[PBEsol] RuO2 (P42/mnm), under 3 GPa: length of lattice vector a = 4.449 angstrom, c-axis lattice parameter = 3.088 angstrom, volumetric mass density = 7.231 g/cm^3, mean distance to the closest neighbouring atom = 1.926 angstrom, shortest interatomic distance involving Ru = 1.926 angstrom [lab value: RuO2 (tetragonal, P42/mnm) at ambient pressure: a = 4.51, c = 3.11 Å, density 6.97 g/cm³ (relative density)]
[PBE] Ba2SnTiO6 (P4/mmm), +1.5% biaxial strain parallel to (001): length of lattice vector a = 5.890 angstrom, c-axis lattice parameter = 4.084 angstrom, volumetric mass density = 6.296 g/cm^3, mean distance to the closest neighbouring atom = 2.208 angstrom, shortest Ti–neighbor distance in the first coordination shell = 2.024 angstrom, maximum distance from Ti to its first-shell neighbors = 2.042 angstrom
[PBE] HoFe4Al8 (I4/mmm): length of lattice vector a = 8.687 angstrom, c-axis lattice parameter = 5.018 angstrom
[PBE] Pt3PdGeSi3 (Pm), -1% biaxial strain in the (100) plane: length of lattice vector a = 5.749 angstrom, unit-cell edge length b = 3.585 angstrom, c-axis lattice parameter = 6.039 angstrom, volumetric mass density = 11.32 g/cm^3, mean distance to the closest neighbouring atom = 2.461 angstrom, shortest Ge–neighbor distance in the first coordination shell = 2.520 angstrom
[PBE] LaPdNiGe2 (P4/nmm): length of lattice vector a = 4.294 angstrom, c-axis lattice parameter = 10.16 angstrom
[PBE] Ge6SSe2Te3 (C2): length of lattice vector a = 7.103 angstrom, unit-cell edge length b = 13.01 angstrom, c-axis lattice parameter = 7.117 angstrom, volumetric mass density = 5.441 g/cm^3, mean distance to the closest neighbouring atom = 2.668 angstrom, β (conventional cell) = 110.6 °
[PBEsol] wurtzite CdSe: length of lattice vector a = 4.295 angstrom, c-axis lattice parameter = 7.013 angstrom, volumetric mass density = 5.672 g/cm^3, mean distance to the closest neighbouring atom = 2.629 angstrom [lab value: a = 6.05 Å, density 5.66 g/cm³ (cadmoselite, wurtzite type, X-ray density)]
[PBE] PtNi3Si4 (Pm), +2.4% biaxial strain parallel to (010): length of lattice vector a = 5.415 angstrom, unit-cell edge length b = 3.317 angstrom, c-axis lattice parameter = 5.904 angstrom, volumetric mass density = 7.571 g/cm^3, mean distance to the closest neighbouring atom = 2.338 angstrom, shortest Ni–neighbor distance in the first coordination shell = 2.282 angstrom
[PBEsol] CoPdNi (P-3m1): length of lattice vector a = 2.587 angstrom, c-axis lattice parameter = 12.42 angstrom, volumetric mass density = 10.34 g/cm^3, mean distance to the closest neighbouring atom = 2.518 angstrom
[PBE] Mn6Pt5Cu (Pmmm), -1.6% biaxial strain in the (010) plane: length of lattice vector a = 2.866 angstrom, unit-cell edge length b = 7.117 angstrom, c-axis lattice parameter = 8.625 angstrom, volumetric mass density = 12.92 g/cm^3, mean distance to the closest neighbouring atom = 2.687 angstrom, shortest Pt–neighbor distance in the first coordination shell = 2.674 angstrom
[PBEsol] Ge2SnSe2Te (Imm2): length of lattice vector a = 4.084 angstrom, unit-cell edge length b = 5.822 angstrom, c-axis lattice parameter = 12.54 angstrom, volumetric mass density = 6.121 g/cm^3, mean distance to the closest neighbouring atom = 2.770 angstrom
[LDA] Ti2GaAl (Pmm2), +3% axial strain in the [100] direction: length of lattice vector a = 2.845 angstrom, unit-cell edge length b = 5.508 angstrom, c-axis lattice parameter = 11.62 angstrom, volumetric mass density = 5.262 g/cm^3, mean distance to the closest neighbouring atom = 2.744 angstrom, shortest Ti–neighbor distance in the first coordination shell = 2.738 angstrom
[PBEsol] TiWTaC3 (P3m1), -1.5% biaxial strain parallel to (0001): length of lattice vector a = 3.039 angstrom, c-axis lattice parameter = 7.645 angstrom, volumetric mass density = 12.19 g/cm^3, mean distance to the closest neighbouring atom = 2.160 angstrom, shortest Ta–neighbor distance in the first coordination shell = 2.183 angstrom, maximum distance from Ta to its first-shell neighbors = 2.199 angstrom
[PBEsol] δ-MoN (P63mc): length of lattice vector a = 5.687 angstrom, c-axis lattice parameter = 5.623 angstrom, volumetric mass density = 9.276 g/cm^3, mean distance to the closest neighbouring atom = 2.133 angstrom, shortest Mo–neighbor distance in the first coordination shell = 2.118 angstrom, maximum distance from Mo to its first-shell neighbors = 2.204 angstrom [lab value: a = 5.725, c = 5.608 Å (hexagonal, N superlattice); MoN (hexagonal): density 9.18 g/cm³ (theoretical density)]
[PBE] K2AgAsI6 (Fm-3m), under 2 GPa: length of lattice vector a = 11.41 angstrom, volumetric mass density = 4.566 g/cm^3, mean distance to the closest neighbouring atom = 3.073 angstrom, average nearest-neighbor distance at the 6-coordinate As site = 2.825 angstrom
[LDA] MnFe2Al (R-3m), -1% biaxial strain parallel to (11-20): length of lattice vector a = 3.901 angstrom, c-axis lattice parameter = 9.479 angstrom, volumetric mass density = 7.659 g/cm^3, mean distance to the closest neighbouring atom = 2.368 angstrom, shortest Fe–neighbor distance in the first coordination shell = 2.366 angstrom, maximum distance from Fe to its first-shell neighbors = 2.406 angstrom
[PBE+U] Li2MgV3O8 (P31c): length of lattice vector a = 5.891 angstrom, c-axis lattice parameter = 9.745 angstrom
[PBE] Au3In2Sn3 (Pm), -2.4% biaxial strain in the (010) plane: length of lattice vector a = 6.666 angstrom, unit-cell edge length b = 4.119 angstrom, c-axis lattice parameter = 7.429 angstrom, volumetric mass density = 9.840 g/cm^3, mean distance to the closest neighbouring atom = 2.860 angstrom, shortest Sn–neighbor distance in the first coordination shell = 2.801 angstrom
[PBE+U] K2Ni3Si5O14 (P-1): length of lattice vector a = 5.864 angstrom, unit-cell edge length b = 6.807 angstrom, c-axis lattice parameter = 7.533 angstrom
[r2SCAN] Si3GeC2 (Cc), +2.4% biaxial strain parallel to (001): length of lattice vector a = 5.948 angstrom, unit-cell edge length b = 10.33 angstrom, c-axis lattice parameter = 5.723 angstrom, volumetric mass density = 3.619 g/cm^3, mean distance to the closest neighbouring atom = 2.004 angstrom, shortest Si–neighbor distance in the first coordination shell = 1.943 angstrom
[PBEsol] ferroelectric LiNbO3: length of lattice vector a = 5.134 angstrom, c-axis lattice parameter = 13.83 angstrom, volumetric mass density = 4.667 g/cm^3, mean distance to the closest neighbouring atom = 1.917 angstrom, shortest Li–neighbor distance in the first coordination shell = 2.050 angstrom, maximum distance from Li to its first-shell neighbors = 2.239 angstrom [lab value: a = 5.148, c = 13.863 Å (297 K), density 4.7 g/cm³ (point group 3m, single crystal)]
[rev-vdW-DF2] GeTiO3 (R-3): length of lattice vector a = 5.011 angstrom, c-axis lattice parameter = 19.52 angstrom, volumetric mass density = 3.955 g/cm^3, mean distance to the closest neighbouring atom = 1.927 angstrom, shortest O–neighbor distance in the first coordination shell = 1.915 angstrom, maximum distance from O to its first-shell neighbors = 2.020 angstrom
[PBE+D3(BJ)] Mo3SnS8 (Pmm2), +2.4% biaxial strain in the (010) plane: length of lattice vector a = 3.302 angstrom, unit-cell edge length b = 11.76 angstrom, c-axis lattice parameter = 5.933 angstrom, volumetric mass density = 4.777 g/cm^3, mean distance to the closest neighbouring atom = 2.439 angstrom, shortest Mo–neighbor distance in the first coordination shell = 2.406 angstrom
[PBEsol] Co2NiIn (I4/mmm): length of lattice vector a = 3.668 angstrom, c-axis lattice parameter = 7.452 angstrom, volumetric mass density = 9.654 g/cm^3, mean distance to the closest neighbouring atom = 2.593 angstrom